Computed values

According to PBEsol on HSE06 geometries, a substitutional O impurity at the N site adjacent to a B vacancy in zinc-blende boron nitride (charge -1, spin 1/2, about Cs symmetry, nucleus: N with 4 B at 1.56 to 1.59 Å, 2.44 Å from the atom with the most spin) has an isotropic ¹⁴N hyperfine coupling a of 5.34 MHz, an axial ¹⁴N hyperfine coupling b (A∥ = a + 2b) of 1.94 MHz, a quadrupole coupling eQVzz/h of ¹⁴N of 0.06 MHz and a net spin on the atom (in its Voronoi cell) of 0.031 electrons.
According to r2SCAN on HSE06 geometries, a substitutional Li impurity at the Al site adjacent to a substitutional S impurity at the N site in wurtzite aluminium nitride (charge +1, spin 1, about Cs symmetry, nucleus: N with 3 Al at 1.89 to 1.93 Å and 1 Li at 2.10 Å, with the most spin, mean of 2 alike) (remark: in a test radical the isotropic part was over 25% off the all-electron value) has an isotropic ¹⁴N hyperfine coupling a of 21.4 MHz and an axial ¹⁴N hyperfine coupling b (A∥ = a + 2b) of 17.1 MHz.